We ran hybrid DFT (HSE06) on a Ga vacancy with added H near the interface of amorphous SiO2 on β-Ga2O3(-201) (at a depth of 2.5 Å inside the β-Ga2O3, measured from interface 1) (remark: one site in one model; shallow levels aren't counted; includes a wider rearrangement of the stack) and found that its stable charge with the Fermi level at the VBM of β-Ga2O3 is 2 e and its stable charge with the Fermi level at the CBM of β-Ga2O3 is -2 e.

We ran hybrid DFT (HSE06) on an O vacancy complexed with NH near the a-Al2O3/β-Ga2O3(-201) heterointerface (at a depth of 1.1 Å inside the β-Ga2O3, measured from interface 1) (remark: one site in one model; shallow levels aren't counted; the passivant doesn't stay bonded at the defect; includes a wider rearrangement of the stack) and found that its stable charge with the Fermi level at the VBM of β-Ga2O3 is 2 e and its stable charge with the Fermi level at the CBM of β-Ga2O3 is 0.00 e.